First-principles data

When a foreign Zn atom on the (110) crystal face of cubic molybdenum (Im-3m, no. 229) (unreconstructed vicinal (5 4 -1) surface, steps along [1-11], terrace width 11.5 Å, one Zn atom per 8.1 Å of step length) is calculated with r2SCAN+rVV10 on rescaled PBEsol geometries (remark: this method missed its lab check), the E_terrace − E_step (total energies at the most stable site of each kind, positive if the step is preferred) is 0.28 eV, the change in step formation energy per unit length when Zn moves from a terrace site to a step site is -34 meV/Å, the log10 of the step-to-terrace site occupancy ratio (most stable site of each, dilute Boltzmann estimate at 25 °C) is 4.8, the log10 of the step-to-terrace site occupancy ratio (most stable site of each, dilute Boltzmann estimate at 200 °C) is 3.0 and the log10 of the step-to-terrace site occupancy ratio (most stable site of each, dilute Boltzmann estimate at 400 °C) is 2.1.
We ran r2SCAN+rVV10 on rescaled PBEsol geometries on a foreign Sb atom on the (111) crystal face of cubic copper (Fm-3m, no. 225) (unreconstructed vicinal (332) surface, close-packed B-type steps (triangular microfacet), terrace width 11.7 Å, one Sb atom per 7.6 Å of step length) (remark: this method missed its lab check; sensitive to the k-mesh) and found that its E_terrace − E_step (total energies at the most stable site of each kind, positive if the step is preferred) is 0.46 eV, its change in step formation energy per unit length when Sb moves from a terrace site to a step site is -61 meV/Å, its log10 of the step-to-terrace site occupancy ratio (most stable site of each, dilute Boltzmann estimate at 25 °C) is 7.8, its log10 of the step-to-terrace site occupancy ratio (most stable site of each, dilute Boltzmann estimate at 200 °C) is 4.9 and its log10 of the step-to-terrace site occupancy ratio (most stable site of each, dilute Boltzmann estimate at 400 °C) is 3.5.